Relaxed structures from a DFT study of the etch step *TaF + *F → TaF2(g) (the Ta is an adatom, and takes F from the terrace) on Ta(110) with 0.8 F per nm² on its terrace

They can include metastable forms and reference structures, such as a clean host or a free molecule. Learned potentials proposed many of the starting structures, and made any amorphous part.

A slab (2 F and 65 Ta atoms), relaxed in r2SCAN+rVV10 with the first 32 atoms held:
67
Lattice="11.4097 0 0 -3.8032 10.7572 0 0 0 22.5" pbc="T T F"
Ta 0.951 1.345 6
Ta 3.803 1.345 6
Ta 6.656 1.345 6
Ta 9.508 1.345 6
Ta 0 4.034 6
Ta 2.852 4.034 6
Ta 5.705 4.034 6
Ta 8.557 4.034 6
Ta -0.951 6.723 6
Ta 1.902 6.723 6
Ta 4.754 6.723 6
Ta 7.606 6.723 6
Ta -1.902 9.412 6
Ta 0.951 9.412 6
Ta 3.803 9.412 6
Ta 6.656 9.412 6
Ta 0 0 8.329
Ta 2.852 0 8.329
Ta 5.705 0 8.329
Ta 8.557 0 8.329
Ta -0.951 2.689 8.329
Ta 1.902 2.689 8.329
Ta 4.754 2.689 8.329
Ta 7.606 2.689 8.329
Ta -1.902 5.379 8.329
Ta 0.951 5.379 8.329
Ta 3.803 5.379 8.329
Ta 6.656 5.379 8.329
Ta -2.852 8.068 8.329
Ta 0 8.068 8.329
Ta 2.852 8.068 8.329
Ta 5.705 8.068 8.329
Ta 0.948 1.349 10.647
Ta 3.789 1.332 10.629
Ta -0.007 4.028 10.636
Ta 5.683 4.05 10.598
Ta -0.942 6.715 10.636
Ta 7.614 6.741 10.629
Ta -1.896 9.409 10.636
Ta 0.962 9.407 10.637
Ta 3.806 9.421 10.636
Ta 6.651 9.414 10.647
Ta 9.508 1.345 10.683
Ta 6.651 1.357 10.666
Ta 8.544 4.035 10.667
Ta 2.841 4.051 10.664
Ta 1.899 6.725 10.675
Ta 4.734 6.729 10.665
Ta 4.701 2.653 12.847
Ta 6.673 5.441 12.848
Ta -0.915 2.695 12.939
Ta 1.854 2.701 12.886
Ta -1.9 5.385 12.894
Ta 0.867 5.362 12.885
Ta -2.817 8.066 12.904
Ta -0.013 8.075 12.883
Ta 5.678 8.109 12.886
Ta 2.839 8.153 12.885
Ta -3.731 10.707 12.854
Ta -0.937 10.727 12.905
Ta 4.76 10.722 12.938
Ta 1.897 10.754 12.893
Ta 7.511 2.758 12.984
Ta 3.741 5.423 13.119
F 8.987 1.715 14.274
Ta 5.614 4.099 14.826
F 4.021 5.222 15.261

A slab (2 F and 65 Ta atoms), relaxed in r2SCAN+rVV10 with the first 32 atoms held:
67
Lattice="11.4097 0 0 -3.8032 10.7572 0 0 0 22.5" pbc="T T F"
Ta 0.951 1.345 6
Ta 3.803 1.345 6
Ta 6.656 1.345 6
Ta 9.508 1.345 6
Ta 0 4.034 6
Ta 2.852 4.034 6
Ta 5.705 4.034 6
Ta 8.557 4.034 6
Ta -0.951 6.723 6
Ta 1.902 6.723 6
Ta 4.754 6.723 6
Ta 7.606 6.723 6
Ta -1.902 9.412 6
Ta 0.951 9.412 6
Ta 3.803 9.412 6
Ta 6.656 9.412 6
Ta 0 0 8.329
Ta 2.852 0 8.329
Ta 5.705 0 8.329
Ta 8.557 0 8.329
Ta -0.951 2.689 8.329
Ta 1.902 2.689 8.329
Ta 4.754 2.689 8.329
Ta 7.606 2.689 8.329
Ta -1.902 5.379 8.329
Ta 0.951 5.379 8.329
Ta 3.803 5.379 8.329
Ta 6.656 5.379 8.329
Ta -2.852 8.068 8.329
Ta 0 8.068 8.329
Ta 2.852 8.068 8.329
Ta 5.705 8.068 8.329
Ta 3.791 1.328 10.624
Ta 0.943 1.352 10.648
Ta -0.005 4.031 10.636
Ta 5.695 4.041 10.625
Ta -0.943 6.715 10.633
Ta 7.618 6.74 10.624
Ta -1.898 9.41 10.641
Ta 0.961 9.408 10.633
Ta 3.805 9.418 10.636
Ta 6.646 9.417 10.648
Ta 9.51 1.343 10.677
Ta 6.66 1.355 10.672
Ta 2.839 4.047 10.658
Ta 8.55 4.026 10.672
Ta 1.896 6.727 10.663
Ta 4.737 6.732 10.658
Ta 4.64 2.598 12.827
Ta 6.705 5.517 12.826
Ta -0.912 2.691 12.937
Ta 1.837 2.712 12.915
Ta -1.871 5.376 12.891
Ta 0.884 5.373 12.892
Ta -2.819 8.071 12.917
Ta -0.003 8.07 12.873
Ta 2.835 8.133 12.892
Ta 5.662 8.122 12.915
Ta -3.726 10.703 12.853
Ta -0.942 10.726 12.917
Ta 1.914 10.729 12.891
Ta 4.765 10.72 12.937
Ta 7.511 2.757 13.009
Ta 3.768 5.404 12.957
F 8.991 1.71 14.269
Ta 5.634 4.086 14.766
F 5.611 4.105 16.653

A slab (2 F and 65 Ta atoms), relaxed in r2SCAN+rVV10 with the first 32 atoms held:
67
Lattice="11.4097 0 0 -3.8032 10.7572 0 0 0 22.5" pbc="T T F"
Ta 0.951 1.345 6
Ta 3.803 1.345 6
Ta 6.656 1.345 6
Ta 9.508 1.345 6
Ta 0 4.034 6
Ta 2.852 4.034 6
Ta 5.705 4.034 6
Ta 8.557 4.034 6
Ta -0.951 6.723 6
Ta 1.902 6.723 6
Ta 4.754 6.723 6
Ta 7.606 6.723 6
Ta -1.902 9.412 6
Ta 0.951 9.412 6
Ta 3.803 9.412 6
Ta 6.656 9.412 6
Ta 0 0 8.329
Ta 2.852 0 8.329
Ta 5.705 0 8.329
Ta 8.557 0 8.329
Ta -0.951 2.689 8.329
Ta 1.902 2.689 8.329
Ta 4.754 2.689 8.329
Ta 7.606 2.689 8.329
Ta -1.902 5.379 8.329
Ta 0.951 5.379 8.329
Ta 3.803 5.379 8.329
Ta 6.656 5.379 8.329
Ta -2.852 8.068 8.329
Ta 0 8.068 8.329
Ta 2.852 8.068 8.329
Ta 5.705 8.068 8.329
Ta 0.96 1.343 10.64
Ta 6.676 1.344 10.641
Ta 9.52 1.338 10.647
Ta 0.012 4.037 10.648
Ta 2.844 4.014 10.624
Ta -0.962 6.716 10.641
Ta 4.739 6.724 10.597
Ta 6.669 9.431 10.624
Ta 3.816 1.35 10.654
Ta 5.709 4.031 10.678
Ta 8.58 4.021 10.658
Ta 1.891 6.735 10.656
Ta 7.592 6.708 10.663
Ta -1.901 9.408 10.658
Ta 0.941 9.417 10.657
Ta 3.786 9.414 10.669
Ta 5.683 0.037 12.843
Ta 3.75 5.343 12.832
Ta 5.737 8.111 12.826
Ta 2.836 0.048 12.892
Ta 8.563 0.006 12.892
Ta -0.894 2.648 12.899
Ta 7.742 2.598 12.898
Ta 1.92 2.684 12.917
Ta -1.829 5.33 12.888
Ta 0.917 5.429 12.882
Ta 8.548 8.003 12.916
Ta -0.091 8.091 12.886
Ta -3.751 10.739 12.905
Ta 4.777 2.687 12.975
Ta 6.605 5.4 12.986
Ta 2.783 8.091 13.112
F 6.37 3.5 14.291
Ta 4.697 6.82 14.814
F 3.081 7.919 15.243

A slab (2 F and 65 Ta atoms, net moment 0.8 μB), relaxed in r2SCAN+rVV10 with the first 32 atoms held:
67
Lattice="11.4097 0 0 -3.8032 10.7572 0 0 0 22.5" pbc="T T F"
Ta 0.951 1.345 6
Ta 3.803 1.345 6
Ta 6.656 1.345 6
Ta 9.508 1.345 6
Ta 0 4.034 6
Ta 2.852 4.034 6
Ta 5.705 4.034 6
Ta 8.557 4.034 6
Ta -0.951 6.723 6
Ta 1.902 6.723 6
Ta 4.754 6.723 6
Ta 7.606 6.723 6
Ta -1.902 9.412 6
Ta 0.951 9.412 6
Ta 3.803 9.412 6
Ta 6.656 9.412 6
Ta 0 0 8.329
Ta 2.852 0 8.329
Ta 5.705 0 8.329
Ta 8.557 0 8.329
Ta -0.951 2.689 8.329
Ta 1.902 2.689 8.329
Ta 4.754 2.689 8.329
Ta 7.606 2.689 8.329
Ta -1.902 5.379 8.329
Ta 0.951 5.379 8.329
Ta 3.803 5.379 8.329
Ta 6.656 5.379 8.329
Ta -2.852 8.068 8.329
Ta 0 8.068 8.329
Ta 2.852 8.068 8.329
Ta 5.705 8.068 8.329
Ta 3.789 1.323 10.618
Ta 0.942 1.351 10.646
Ta -0.005 4.03 10.638
Ta 5.696 4.04 10.635
Ta -0.942 6.715 10.631
Ta 7.622 6.744 10.618
Ta -1.897 9.41 10.637
Ta 0.961 9.407 10.632
Ta 3.804 9.418 10.638
Ta 6.647 9.419 10.647
Ta 9.508 1.345 10.679
Ta 6.657 1.356 10.675
Ta 2.84 4.045 10.66
Ta 8.548 4.03 10.675
Ta 1.898 6.726 10.665
Ta 4.74 6.731 10.659
Ta 4.642 2.601 12.829
Ta 6.701 5.513 12.829
Ta -0.915 2.692 12.94
Ta 1.839 2.708 12.912
Ta -1.874 5.379 12.89
Ta 0.888 5.372 12.893
Ta -2.818 8.071 12.91
Ta -0.002 8.068 12.874
Ta 2.837 8.129 12.894
Ta 5.666 8.122 12.912
Ta -3.727 10.704 12.852
Ta -0.942 10.724 12.911
Ta 1.91 10.729 12.89
Ta 4.763 10.723 12.938
Ta 7.504 2.763 13.015
Ta 3.774 5.401 12.965
F 8.987 1.714 14.272
Ta 5.63 4.087 14.806
F 5.614 4.102 16.693

A molecule (2 F and 1 Ta atoms, net moment 3 μB), relaxed in r2SCAN+rVV10:
3
pbc="F F F"
Ta -0.006 -0.007 -0.016
F -1.524 1.09 0.058
F 1.53 -1.083 -0.042

A slab (2 F and 65 Ta atoms), relaxed in r2SCAN+rVV10 with the first 32 atoms held:
67
Lattice="11.4097 0 0 -3.8032 10.7572 0 0 0 22.5" pbc="T T F"
Ta 0.951 1.345 6
Ta 3.803 1.345 6
Ta 6.656 1.345 6
Ta 9.508 1.345 6
Ta 0 4.034 6
Ta 2.852 4.034 6
Ta 5.705 4.034 6
Ta 8.557 4.034 6
Ta -0.951 6.723 6
Ta 1.902 6.723 6
Ta 4.754 6.723 6
Ta 7.606 6.723 6
Ta -1.902 9.412 6
Ta 0.951 9.412 6
Ta 3.803 9.412 6
Ta 6.656 9.412 6
Ta 0 0 8.329
Ta 2.852 0 8.329
Ta 5.705 0 8.329
Ta 8.557 0 8.329
Ta -0.951 2.689 8.329
Ta 1.902 2.689 8.329
Ta 4.754 2.689 8.329
Ta 7.606 2.689 8.329
Ta -1.902 5.379 8.329
Ta 0.951 5.379 8.329
Ta 3.803 5.379 8.329
Ta 6.656 5.379 8.329
Ta -2.852 8.068 8.329
Ta 0 8.068 8.329
Ta 2.852 8.068 8.329
Ta 5.705 8.068 8.329
Ta 0.951 1.345 10.642
Ta 3.809 1.339 10.647
Ta 6.656 1.345 10.638
Ta 9.502 1.351 10.647
Ta -0.007 4.038 10.647
Ta 2.837 4.012 10.622
Ta -0.951 6.723 10.638
Ta 4.754 6.723 10.597
Ta -1.894 9.409 10.647
Ta 6.671 9.435 10.623
Ta 5.714 4.039 10.67
Ta 8.559 4.033 10.665
Ta 1.903 6.733 10.67
Ta 7.605 6.713 10.67
Ta 0.949 9.414 10.665
Ta 3.794 9.408 10.671
Ta 3.779 5.344 12.812
Ta 5.729 8.103 12.812
Ta 0.005 0.007 12.909
Ta 2.819 0.024 12.894
Ta 5.674 0.05 12.887
Ta 8.535 0.014 12.878
Ta 7.637 2.64 12.887
Ta -0.918 2.666 12.894
Ta 1.897 2.682 12.91
Ta 4.776 2.676 12.878
Ta -1.844 5.366 12.887
Ta 0.931 5.395 12.878
Ta -2.833 8.051 12.878
Ta -0.057 8.08 12.887
Ta 6.687 5.357 13.154
Ta 2.821 8.09 13.154
Ta 4.754 6.723 14.856
F 6.363 5.583 15.259
F 3.146 7.864 15.259

A slab (2 F and 65 Ta atoms), relaxed in r2SCAN+rVV10 with the first 32 atoms held:
67
Lattice="11.4097 0 0 -3.8032 10.7572 0 0 0 22.5" pbc="T T F"
Ta 0.951 1.345 6
Ta 3.803 1.345 6
Ta 6.656 1.345 6
Ta 9.508 1.345 6
Ta 0 4.034 6
Ta 2.852 4.034 6
Ta 5.705 4.034 6
Ta 8.557 4.034 6
Ta -0.951 6.723 6
Ta 1.902 6.723 6
Ta 4.754 6.723 6
Ta 7.606 6.723 6
Ta -1.902 9.412 6
Ta 0.951 9.412 6
Ta 3.803 9.412 6
Ta 6.656 9.412 6
Ta 0 0 8.329
Ta 2.852 0 8.329
Ta 5.705 0 8.329
Ta 8.557 0 8.329
Ta -0.951 2.689 8.329
Ta 1.902 2.689 8.329
Ta 4.754 2.689 8.329
Ta 7.606 2.689 8.329
Ta -1.902 5.379 8.329
Ta 0.951 5.379 8.329
Ta 3.803 5.379 8.329
Ta 6.656 5.379 8.329
Ta -2.852 8.068 8.329
Ta 0 8.068 8.329
Ta 2.852 8.068 8.329
Ta 5.705 8.068 8.329
Ta 0.956 1.335 10.647
Ta 0.004 4.028 10.649
Ta 2.829 3.992 10.599
Ta 5.679 3.998 10.615
Ta 8.575 4.027 10.649
Ta -0.955 6.729 10.649
Ta 4.78 6.758 10.616
Ta 7.631 6.766 10.598
Ta -1.907 9.422 10.647
Ta 3.815 1.349 10.692
Ta 6.668 1.338 10.669
Ta 9.509 1.337 10.657
Ta 1.885 6.73 10.65
Ta 0.95 9.42 10.657
Ta 3.792 9.419 10.669
Ta 6.644 9.409 10.692
Ta 3.714 5.403 12.748
Ta 6.744 5.356 12.743
Ta 2.846 0.017 12.903
Ta 5.685 0.041 12.896
Ta -0.911 2.656 12.901
Ta 1.935 2.695 12.89
Ta 7.664 2.651 12.904
Ta -1.821 5.35 12.908
Ta 0.87 5.407 12.908
Ta -0.039 8.101 12.901
Ta 2.797 8.107 12.905
Ta 8.524 8.062 12.891
Ta -3.797 10.74 12.903
Ta 4.775 10.716 12.898
Ta 4.773 2.815 13.167
Ta 5.685 7.942 13.169
Ta 5.236 5.377 14.887
F 5.047 3.411 15.268
F 5.422 7.342 15.271
